{"compound": "LiH2N", "space_group": "Pccn", "method": "PBE+D3(BJ)", "energy relative to the I4̄ phase [meV atom⁻¹]": 20.32}